First-principles data

We ran transition-state theory on r2SCAN+rVV10 (no better than guessing on published processes) on the initial uptake of bis(tert-butylimido)bis(dimethylamido)molybdenum after the inhibitor (dimethylamino)trimethylsilane (100 Pa; a layer with a one-molecule gap in each cell wherever it stays) on clean Mo(110) vs. amorphous SiO2 with 4.1 OH/nm² (precursor at 10 Pa) (remark: this method missed its lab check on sticking probabilities; first steps on ideal surfaces, not a film's selectivity; one patch of a glass that a learned potential made; the slab has a lower form; this approach missed its lab check on selectivity; uptake on Mo(110) may be too high; uptake on SiO2 is rough) and found that its orders of magnitude by which uptake on Mo(110) is faster than on SiO2 at 150 °C is 2.8 and its orders of magnitude by which uptake on Mo(110) is faster than on SiO2 at 250 °C is 3.9.